{"compound": "MnFeNi6", "space_group": "No. 123", "system": "neutral Va_Ni center (next to 4 Mn and 8 Ni), 32-atom cell, from the pure elements", "method": "PBEsol", "E_form [eV]": 2.00}
{"compound": "In8Al", "space_group": "No. 139", "method": "HSE06", "remark": "doubtful: it includes the strain energy of another functional's geometry", "E_form [eV atom⁻¹]": 0.05}
{"compound": "beta′-Mg9Si5", "system": "Pt_Si center (site 3 of 3), 1 in 10", "method": "TM", "electronic density of states near the Fermi level (within about 0.4 eV) [states/eV per atom]": 0.250}
{"compound": "ditungsten nitride", "space_group": "No. 194", "system": "C_N center, 1 in 8", "method": "HSE06", "electronic density of states near the Fermi level (within about 0.4 eV) [states/eV per atom]": 0.374}